* Hf2TiTe3H6 (space group Cm): SCAN (remark: doubtful: it includes the strain energy of another functional's geometry) mixing energy relative to HfTeH2 and TiTeH2 in the R3m structure 8.332 meV per atom